formula  space group  case  expt.  method  remark  result
Cd4HgZnTe6  P3m1  -  -  HSE06  -  calculated smallest direct gap 1.073 eV
LaTi₂PdRh  I4mm  -  -  MS-B86bl  -  energy of formation -0.58 eV/atom
chalcostibite CuSbS₂  -  -  optical gap 1.5 eV (surface oxidised to antimony oxide, optical measurements)  r2SCAN  -  calculated band gap 0.96 eV
MgSiSe₃  R-3  -  -  HSE06  -  energy of formation -0.69 eV/atom
ScInZr₂O₄  Cmmm  -  -  MACE-MPA-0 (machine-learned potential)  -  lowest optical phonon at the zone centre (negative if imaginary) -88.95 cm⁻¹
HfTaNi₄Si₄  Cmmm  at a pressure of 10 GPa  -  r2SCAN  -  lowest optical phonon at the zone centre (negative if imaginary) 105.2 cm⁻¹
Na₂HfTeO₆  R-3  -  -  HISS+SOC  -  volume 11.7 Å³/atom
WMo₂S₄Te₂  Cm  -  -  rVV10  -  mean electron mass 0.65 m_e
Sn₂Si₂CGe₃  Amm2  at a pressure of 2 GPa  -  LDA  -  density of states within about 0.2 eV of the Fermi level 0.141 states/eV per atom
Ta4WRu3  P4/mmm  -  -  r2SCAN  -  density 15.71 g/cm³; mean distance to the nearest neighbour 2.732 Å; lattice constant a 3.191 Å; lattice constant c 12.57 Å; mean distance from the Ta site to its first shell of neighbours 2.866 Å
LiAg₂SbS₄  I-4  +0.5% axial strain in the [110] direction  -  HSE06  -  lattice constant c 11.19 Å; density 4.157 g/cm³; mean distance to the nearest neighbour 2.421 Å; shortest distance from Sb to its first shell of neighbours 2.353 Å; longest distance from Sb to its first shell of neighbours 2.354 Å; mean transverse strain -0.164 %
Nb₁₁Ni  Immm  -  -  SevenNet-0 (machine-learned potential)  without LO-TO splitting  top optical phonon 167 cm-1
Ba₂AuAs  Fm-3m  -  -  LDA  -  calculated smallest direct gap 0.636 eV
Lu₃ScHf₂C₄  C2  -  -  PET-MAD-S 1.6 (machine-learned potential)  -  volume 16.3 Å³/atom
Sr₂CN₂F₂  P-3m1  -  -  r2SCAN  -  energy of formation -2.39 eV/atom
BaCa₂P₂  P-3m1  +1.5% axial strain in the [11-20] direction  -  r2SCANh  -  calculated smallest direct gap 2.359 eV; energy relative to the unstrained cell 1.209 meV/atom; uniaxial stress, positive in tension 0.839 GPa